DFT results

| compound | space group | functional | result |
|---|---|---|---|
| Au5Sn | P-1 | r²SCAN | nearest neighbours (Au–Au) 2.90 Å; nearest neighbours (Au–Sn) 2.95 Å |
| SnZrS<sub>2</sub> | R-3m | r²SCAN | electrons per atom (filled shells, Zr 4d) 2.9; electrons per atom (filled shells, Sn 5s) 1.8; band centre from the Fermi level (filled shells, Sn 5s) -6.50 eV; electrons per atom (filled shells, Sn 5p) 2.0; band centre from the Fermi level (filled shells, Sn 5p) -2.96 eV; electrons per atom (filled shells, S 3p) 4.6 |